half-Heusler ErAuSn (space group F-43m), holes
functional: r²SCAN + SOC
remark: The undoped crystal's own electrons and holes change the coefficient by 10 μV/K or more up to 10²⁰ per cm³ at 300 K, up to 10²⁰ at 600 K and up to 10²⁰ at 900 K, and the second set's often at heavier doping and lower temperature too. Those values, of which some even have their sign reversed, hang on the overlap, and on giving electrons and holes the same relaxation time. r2SCAN can close a real gap. In the DFT code and without spin-orbit coupling, HSE06 gives these bands a gap of 0.20 eV
Seebeck coefficient at 600 K and a carrier concentration of 1e+18 cm⁻³: -39 uV/K
Seebeck coefficient at 600 K and a carrier concentration of 1e+19 cm⁻³: -31 uV/K
Seebeck coefficient at 600 K and a carrier concentration of 1e+20 cm⁻³: 40 uV/K
Seebeck coefficient at 600 K and a carrier concentration of 1e+21 cm⁻³: 47 uV/K

C2H3O7PU (space group P21/c, No. 14), C 1s core level, reference: graphite, in space group 194
functional: DFT (r2SCAN)
binding energy relative to the valence band maximum: 284.45 eV
core-level binding energy shift: 0.05 eV
core-level binding energy shift due to initial-state effects: -1.54 eV
screening contribution to ΔE_B: 1.58 eV